a-SiO2 (4.1 OH/nm²), C atom (in CH3In; bonded to 3 H and In) of the adsorbed product of the step O-H* + O-InMe2* → (O)2InMe* + CH4 (earlier: InMe3 binds at O-H and loses Me as CH4), surface coverage 0.69 nm⁻²
functional: r2SCAN ΔSCF on r2SCAN+rVV10 geometries
remark: its lab check passed, but had no case like this; one small patch, and a learned potential made the glass; the surface is metastable, as it has a lower form; the product may have lower forms
core-level C 1s binding energy (from the vacuum level of the adsorbate-free surface, calibrated to one measured line): 290.49 eV